First-principles data

| Crystal | Symmetry | System | Theory | Ionization potential [eV] | measured |
|---|---|---|---|---|---|
| CuAl3PN5 | P21 | (10-2) surface | r2SCAN+rVV10 | 4.37 | - |
| (100)-oriented rutile-type SiO₂ surface | - | - | r2SCAN | 8.93 | SiO2 (amorphous): ionisation energy 9.4 eV |